Simulation summary

1. Ce2O3 in P-3m1, (0001) surface, 11.9 Å film: PBEsol (remark: doubtful) D(E) averaged from about 0.2 eV below to about 0.2 eV above EF 1.841 states/eV per atom
2. orthorhombic SnTiSe4 in Imma, no. 74: PET-OMAD-S (machine-learned potential) bulk modulus K 36 GPa
3. rhombohedral BiSbSTe2 in R3m, no. 160: PBE+D3(BJ) unit-cell parameter a 4.193 angstrom, c-axis length 29.01 angstrom
4. (111)-oriented L12 Au3Pt surface, 7.0-Å-thick slab: PBEsol surface energy 1.20 J/m2
5. Ba2MgInGe2 in Pmm2: r²SCAN cell volume per atom 31.5 A^3/atom
6. tetragonal Y2AsBr3 in P4/mmm, no. 123, Se_As, 1 in every 4 substituted: LDA D(E) averaged from about 0.4 eV below to about 0.4 eV above EF 0.208 states/eV per atom
7. GaAlNAs in R3m: PET-OMAD-S (machine-learned potential) formation enthalpy -0.38 eV atom⁻¹
8. monoclinic PdPtSe2S2 in Pc, no. 7, two-dimensional (2D) nanosheet, 1L: rev-vdW-DF2 formation enthalpy -0.24 eV atom⁻¹
9. tetragonal Ta5As4 in I4/m, no. 87: PBE (remark: doubtful: it includes the strain energy of another functional's geometry) formation enthalpy -0.51 eV atom⁻¹
10. (11-20)-oriented trigonal ZnPbSSe surface in P3m1, no. 156, 3.9-Å-thick slab: LDA (remark: doubtful: the cells may differ in a second way, such as a distortion that only some of them made, so their differences needn't come from the stated change) CBM depth below vacuum 2.95 eV
11. monoclinic In4TeSe2S in Cm, no. 8: PBE+D3(BJ) effective mass of electrons 0.08 m₀
12. orthorhombic Sn4Cu in Ccce, no. 68: PET-OMAD-S (machine-learned potential) formation enthalpy -0.01 eV atom⁻¹
13. (001)-oriented alpha-LaC2 surface, 13.1-Å-thick slab: PBE nearest-neighbor distance averaged over all atoms 1.719 angstrom, slab thickness between the outermost nuclei 11.10 angstrom, minimum distance between any two atoms 1.290 angstrom
14. (010)-oriented orthorhombic AlGaInAs3 surface in Imm2, no. 44, 6.2-Å-thick slab: PET-OMAD-S (machine-learned potential) surface energy 0.66 J/m2
15. (11-20)-oriented trigonal CuAl2 surface in P-3m1, no. 164, 4.3-Å-thick slab: PBEsol (remark: doubtful) D(E) averaged from about 0.2 eV below to about 0.2 eV above EF 0.359 states/eV per atom
16. tetragonal Ba2SO in P4/mmm, no. 123: MACE-MPA-0 (machine-learned potential) cell volume per atom 28.3 A^3/atom
17. (110)-oriented rock-salt LaSe surface in Fm-3m, no. 225, 8.5-Å-thick slab: PBEsol surface energy 1.02 J/m2
18. (110)-oriented cubic SnAgNi2 surface in Fm-3m, no. 225, 4.3-Å-thick slab: PBEsol nearest-neighbor distance averaged over all atoms 2.580 angstrom, slab thickness between the outermost nuclei 2.863 angstrom, minimum distance between any two atoms 2.578 angstrom
19. trigonal Pb2K2Si2O7 in P-3, no. 147: PBE Hill shear modulus 21.35 GPa, E_Hill 54.32 GPa, elastic tensor component C11 97.33 GPa, elastic tensor component C12 37.67 GPa, elastic tensor component C13 13.10 GPa
20. ZnGa2S4 in I-42m, (101) surface, 18.6 Å film: r²SCAN CBM depth below vacuum 4.23 eV
21. (10-10)-oriented trigonal Ta2ZrC3 surface in P-3m1, no. 164, 11.0-Å-thick slab: optB88-vdW electron work function 4.76 eV
22. HfZrS2Se2 in P3m1, N substituting for S (next to 3 Zr), 1 in 8: PBE+D3(BJ) unit-cell parameter a 3.633 angstrom, average distance from the dopant site to its 3 nearest neighbors 2.063 angstrom, relative variation of the volume per atom -1.830 %
23. (100)-oriented monoclinic Pb3SnSe2Te2 surface in C2/m, no. 12, 7.2-Å-thick slab: PBE ionization energy 3.96 eV
24. hexagonal SnGe in P6_3mc, no. 186, Sn_Ge×, 36-atom cell, Ge-rich growth conditions: PBE E_form 0.02 eV